First-principles data

| compound | case | theory | remark | result |
|---|---|---|---|---|
| gas-phase reaction Fe(C6H6)(cod) → Fe(C6H6) + cod | cod: 1,5-cyclooctadiene | a collision-limit estimate on CCSD(T)//PBE0-D3(BJ) | not checked against measurements; the program warned about an electronic state | common logarithm of an upper bound on the high-pressure-limit rate constant in s⁻¹ at 200 °C -9.3; common logarithm of an upper bound on the high-pressure-limit rate constant in s⁻¹ at 300 °C -4.1; common logarithm of an upper bound on the high-pressure-limit rate constant in s⁻¹ at 400 °C -0.4 |
| the gas-phase reaction AlMeCl2(OMe2) → AlMeCl2 + Me2O | - | a collision-limit estimate on CCSD(T)//PBE0-D3(BJ) | not checked against measurements | common logarithm of an upper bound on the high-pressure-limit rate constant in s⁻¹ at 200 °C 5.5; common logarithm of an upper bound on the high-pressure-limit rate constant in s⁻¹ at 300 °C 7.7; common logarithm of an upper bound on the high-pressure-limit rate constant in s⁻¹ at 400 °C 9.2 |
| the gas-phase reaction [Hf(SiH3)4]2 → 2 Hf(SiH3)4 | - | a collision-limit estimate on ωB97M-V//PBE0-D3(BJ) | not checked against measurements | common logarithm of an upper bound on the high-pressure-limit rate constant in s⁻¹ at 200 °C -23.4; common logarithm of an upper bound on the high-pressure-limit rate constant in s⁻¹ at 300 °C -15.0; common logarithm of an upper bound on the high-pressure-limit rate constant in s⁻¹ at 400 °C -9.2 |
| gas-phase reaction AlMeCl2(NHMe2) → AlMeCl2 + HNMe2 | - | a collision-limit estimate on r²SCAN-D4//PBE0-D3(BJ) | not checked against measurements | common logarithm of an upper bound on the high-pressure-limit rate constant in s⁻¹ at 200 °C 2.0; common logarithm of an upper bound on the high-pressure-limit rate constant in s⁻¹ at 300 °C 5.0; common logarithm of an upper bound on the high-pressure-limit rate constant in s⁻¹ at 400 °C 7.0 |
| the gas-phase reaction VEtCl3 → VCl3 + Et | - | a collision-limit estimate on CCSD(T)//PBE0-D3(BJ) | not checked against measurements; the program warned about an electronic state | common logarithm of an upper bound on the high-pressure-limit rate constant in s⁻¹ at 200 °C -0.7; common logarithm of an upper bound on the high-pressure-limit rate constant in s⁻¹ at 300 °C 2.8; common logarithm of an upper bound on the high-pressure-limit rate constant in s⁻¹ at 400 °C 5.2 |
| gas-phase reaction Sn(NMe2)(OH)3 → Sn(NMe2)(OH)2 + OH | - | a collision-limit estimate on CCSD(T)//PBE0-D3(BJ) | not checked against measurements; the program warned about an electronic state | common logarithm of an upper bound on the high-pressure-limit rate constant in s⁻¹ at 200 °C -22.1; common logarithm of an upper bound on the high-pressure-limit rate constant in s⁻¹ at 300 °C -15.1; common logarithm of an upper bound on the high-pressure-limit rate constant in s⁻¹ at 400 °C -10.2 |
| the gas-phase reaction [Sc(OMe)3]2 → 2 Sc(OMe)3 | - | a collision-limit estimate on PBE0-D3(BJ) | not checked against measurements | common logarithm of an upper bound on the high-pressure-limit rate constant in s⁻¹ at 200 °C -7.7; common logarithm of an upper bound on the high-pressure-limit rate constant in s⁻¹ at 300 °C -2.9; common logarithm of an upper bound on the high-pressure-limit rate constant in s⁻¹ at 400 °C 0.5 |
| gas-phase reaction Re(CF3)(CO)5 → Re(CO)5 + CF3 | - | a collision-limit estimate on ωB97M-V//PBE0-D3(BJ) | not checked against measurements | common logarithm of an upper bound on the high-pressure-limit rate constant in s⁻¹ at 200 °C -13.4; common logarithm of an upper bound on the high-pressure-limit rate constant in s⁻¹ at 300 °C -7.7; common logarithm of an upper bound on the high-pressure-limit rate constant in s⁻¹ at 400 °C -3.7 |
| gas-phase reaction [BMe2(OAc)]2 → 2 BMe2(OAc) | - | a collision-limit estimate on ωB97M-V//PBE0-D3(BJ) | not checked against measurements | common logarithm of an upper bound on the high-pressure-limit rate constant in s⁻¹ at 200 °C 12.9 |
| gas-phase reaction Al(SiH3)Cl2 → Al(SiH3)Cl + Cl | - | a collision-limit estimate on r²SCAN-D4//PBE0-D3(BJ) | not checked against measurements | common logarithm of an upper bound on the high-pressure-limit rate constant in s⁻¹ at 200 °C -35.7; common logarithm of an upper bound on the high-pressure-limit rate constant in s⁻¹ at 300 °C -26.5; common logarithm of an upper bound on the high-pressure-limit rate constant in s⁻¹ at 400 °C -20.0 |
| gas-phase reaction AlMe2(SiCl3) → AlMe2 + SiCl3 | - | a collision-limit estimate on PBE0-D3(BJ) | not checked against measurements | common logarithm of an upper bound on the high-pressure-limit rate constant in s⁻¹ at 200 °C -14.3; common logarithm of an upper bound on the high-pressure-limit rate constant in s⁻¹ at 300 °C -8.5; common logarithm of an upper bound on the high-pressure-limit rate constant in s⁻¹ at 400 °C -4.5 |